DFT results

tetragonal Ni6PdCoGe4 (space group P4mm, #99), m/n superlattice, m = 2, n = 2 | DFT-PBEsol | formation energy from the elements: -0.33 eV atom⁻¹
HgSnSe2, 2D slab, parallel bilayer, Se-on-Sn stacking | HSE06+D3(BJ) (remark: doubtful) | ionization potential: 4.32 eV
CsAlBiH (space group P3m1) | DFT (LDA) | direction-averaged hole mass mh (harmonic mean): 0.130 mₑ | GH: 17.57 GPa | E_Hill: 43.79 GPa | elastic stiffness c11: 67.26 GPa | elastic stiffness c12: 19.73 GPa | elastic stiffness c13: 15.53 GPa
hexagonal NbS2 (space group P63mc, #186) | rev-vdW-DF2 | volume: 19.4 Å3/atom
orthorhombic Cu2BeSiSe4 (space group Amm2, #38) | DFT-r2SCAN | cell length a: 3.771 Å | lattice parameter b: 7.543 Å | c-axis length: 11.13 Å | crystallographic density Dx: 5.035 g/cc | mean NN distance: 2.291 Å | mean interatomic distance between selenium and its 4 nearest neighbouring atoms: 2.349 Å
orthorhombic Ga2HgZnNi2 (space group Pmmm, #47), m/n superlattice, m = 1, n = 1 | r2SCAN+rVV10 (remark: doubtful: it includes the strain energy of another functional's geometry) | formation energy from the elements: -0.15 eV atom⁻¹
BaCdBiH (space group P4/nmm) | PBEsol+D3(BJ) | volume: 23.3 Å3/atom
La2Pd2Ga4SiGe (space group Pmm2), 1 + 1 superlattice | SevenNet-0 (machine-learned potential) | volume: 19.8 Å3/atom